Simulation summary

We ran r2SCAN on orthorhombic Sr2Pb (Pnma) and found that its mean atoms-in-molecules (AIM) basin volume for Sr is 24.7 Å³ and its mean atoms-in-molecules (AIM) basin volume for Pb is 67.9 Å³.
We ran r2SCAN+rVV10 on RbKAgSb (P21/m) and found that its mean atoms-in-molecules (AIM) basin volume for Rb is 30.9 Å³, its mean atoms-in-molecules (AIM) basin volume for K is 24.3 Å³, its mean atoms-in-molecules (AIM) basin volume for Ag is 33.4 Å³ and its mean atoms-in-molecules (AIM) basin volume for Sb is 51.4 Å³.
When trigonal KScPuCl6 (P-31c) is calculated with r2SCAN+U, the mean atoms-in-molecules (AIM) basin volume for K is 22.4 Å³, the mean atoms-in-molecules (AIM) basin volume for Sc is 10.1 Å³, the mean atoms-in-molecules (AIM) basin volume for Pu is 23.7 Å³ and the mean atoms-in-molecules (AIM) basin volume for Cl is 35.5 Å³.
We ran r2SCAN on tetragonal SrPtZn6 (P4/mmm) and found that its mean atoms-in-molecules (AIM) basin volume for Sr is 19.2 Å³, its mean atoms-in-molecules (AIM) basin volume for Pt is 23.7 Å³ and its mean atoms-in-molecules (AIM) basin volume for Zn is 18.0 Å³.
When triclinic SrCuCr2O8 (P-1) is calculated with r2SCAN+U, the mean atoms-in-molecules (AIM) basin volume for Sr is 17.4 Å³, the mean atoms-in-molecules (AIM) basin volume for Cu is 8.9 Å³, the mean atoms-in-molecules (AIM) basin volume for Cr is 7.0 Å³ and the mean atoms-in-molecules (AIM) basin volume for O is 13.7 Å³.
When monoclinic Na3CuSb3 (C2/m) is calculated with r2SCAN+rVV10, the mean atoms-in-molecules (AIM) basin volume for Na is 10.0 Å³, the mean atoms-in-molecules (AIM) basin volume for Cu is 19.8 Å³ and the mean atoms-in-molecules (AIM) basin volume for Sb is 42.9 Å³.
When monoclinic RbYMgTe3 (P2_1/m) is calculated with r2SCAN+rVV10, the mean atoms-in-molecules (AIM) basin volume for Rb is 29.8 Å³, the mean atoms-in-molecules (AIM) basin volume for Y is 16.7 Å³, the mean atoms-in-molecules (AIM) basin volume for Mg is 7.0 Å³ and the mean atoms-in-molecules (AIM) basin volume for Te is 53.3 Å³.
We ran r2SCAN on orthorhombic AgAl (Pmmn) and found that its mean atoms-in-molecules (AIM) basin volume for Ag is 20.6 Å³ and its mean atoms-in-molecules (AIM) basin volume for Al is 12.1 Å³.
When orthorhombic Ba3Ga3Si2 (Cmcm) is calculated with r2SCAN, the mean atoms-in-molecules (AIM) basin volume for Ba is 29.6 Å³, the mean atoms-in-molecules (AIM) basin volume for Ga is 27.4 Å³ and the mean atoms-in-molecules (AIM) basin volume for Si is 29.1 Å³.
When Co2Ni5Rh4 (C2/m) is calculated with r2SCAN, the mean atoms-in-molecules (AIM) basin volume for Co is 10.6 Å³, the mean atoms-in-molecules (AIM) basin volume for Ni is 10.7 Å³ and the mean atoms-in-molecules (AIM) basin volume for Rh is 14.3 Å³.
We ran r2SCAN+rVV10 on monoclinic Na2Pb3PaSe6 (C2/m) and found that its mean atoms-in-molecules (AIM) basin volume for Na is 9.7 Å³, its mean atoms-in-molecules (AIM) basin volume for Pb is 25.6 Å³, its mean atoms-in-molecules (AIM) basin volume for Pa is 21.8 Å³ and its mean atoms-in-molecules (AIM) basin volume for Se is 35.6 Å³.
We ran r2SCAN on cubic Hf6In2S (Fm-3m) and found that its mean atoms-in-molecules (AIM) basin volume for Hf is 19.4 Å³, its mean atoms-in-molecules (AIM) basin volume for In is 28.2 Å³ and its mean atoms-in-molecules (AIM) basin volume for S is 20.5 Å³.
When monoclinic CrPSe3S (C2/m) is calculated with r2SCAN+rVV10, the mean atoms-in-molecules (AIM) basin volume for Cr is 10.6 Å³, the mean atoms-in-molecules (AIM) basin volume for P is 13.6 Å³, the mean atoms-in-molecules (AIM) basin volume for Se is 28.4 Å³ and the mean atoms-in-molecules (AIM) basin volume for S is 25.2 Å³.
When cubic HfNi4Au (F-43m) is calculated with r2SCAN, the mean atoms-in-molecules (AIM) basin volume for Hf is 12.3 Å³, the mean atoms-in-molecules (AIM) basin volume for Ni is 11.5 Å³ and the mean atoms-in-molecules (AIM) basin volume for Au is 18.6 Å³.
When hexagonal CaCu2Zn3 (P6/mmm) is calculated with r2SCAN, the mean atoms-in-molecules (AIM) basin volume for Ca is 13.7 Å³, the mean atoms-in-molecules (AIM) basin volume for Cu is 16.0 Å³ and the mean atoms-in-molecules (AIM) basin volume for Zn is 16.9 Å³.
We ran r2SCAN on LiZnPO4 (R3) and found that its mean atoms-in-molecules (AIM) basin volume for Li is 3.0 Å³, its mean atoms-in-molecules (AIM) basin volume for Zn is 10.7 Å³, its mean atoms-in-molecules (AIM) basin volume for P is 2.8 Å³ and its mean atoms-in-molecules (AIM) basin volume for O is 15.8 Å³.
We ran r2SCAN on orthorhombic LaRu2IrB2 (Cmmm) and found that its mean atoms-in-molecules (AIM) basin volume for La is 18.1 Å³, its mean atoms-in-molecules (AIM) basin volume for Ir is 17.5 Å³, its mean atoms-in-molecules (AIM) basin volume for Ru is 15.4 Å³ and its mean atoms-in-molecules (AIM) basin volume for B is 7.7 Å³.
We ran r2SCAN on orthorhombic ZnCrO4 (Cmcm) and found that its mean atoms-in-molecules (AIM) basin volume for Zn is 8.6 Å³, its mean atoms-in-molecules (AIM) basin volume for Cr is 7.2 Å³ and its mean atoms-in-molecules (AIM) basin volume for O is 14.0 Å³.
We ran r2SCAN on LaSc2Al (P4/mmm) and found that its mean atoms-in-molecules (AIM) basin volume for La is 34.7 Å³, its mean atoms-in-molecules (AIM) basin volume for Sc is 16.9 Å³ and its mean atoms-in-molecules (AIM) basin volume for Al is 31.3 Å³.
When orthorhombic MgSiO3 (Pna2_1) is calculated with r2SCAN, the mean atoms-in-molecules (AIM) basin volume for Mg is 4.8 Å³, the mean atoms-in-molecules (AIM) basin volume for Si is 2.8 Å³ and the mean atoms-in-molecules (AIM) basin volume for O is 15.0 Å³.
We ran r2SCAN on orthorhombic BaMg2Ga6 (Immm) and found that its mean atoms-in-molecules (AIM) basin volume for Ba is 27.4 Å³, its mean atoms-in-molecules (AIM) basin volume for Mg is 6.8 Å³ and its mean atoms-in-molecules (AIM) basin volume for Ga is 26.2 Å³.
We ran r2SCAN on tetragonal GdFeCoSi2 (I-4m2) and found that its mean atoms-in-molecules (AIM) basin volume for Gd is 16.1 Å³, its mean atoms-in-molecules (AIM) basin volume for Fe is 13.6 Å³, its mean atoms-in-molecules (AIM) basin volume for Co is 13.8 Å³ and its mean atoms-in-molecules (AIM) basin volume for Si is 15.6 Å³.
We ran r2SCAN+rVV10 on triclinic SnC5ONH4SCl (P-1) and found that its mean atoms-in-molecules (AIM) basin volume for N is 9.4 Å³, its mean atoms-in-molecules (AIM) basin volume for H is 6.0 Å³, its mean atoms-in-molecules (AIM) basin volume for Sn is 27.4 Å³, its mean atoms-in-molecules (AIM) basin volume for C is 10.3 Å³, its mean atoms-in-molecules (AIM) basin volume for O is 14.7 Å³ and its mean atoms-in-molecules (AIM) basin volume for S is 26.9 Å³.
We ran r2SCAN on monoclinic NiRhAs4 (P2_1/c) and found that its mean atoms-in-molecules (AIM) basin volume for Ni is 12.0 Å³, its mean atoms-in-molecules (AIM) basin volume for Rh is 16.5 Å³ and its mean atoms-in-molecules (AIM) basin volume for As is 18.0 Å³.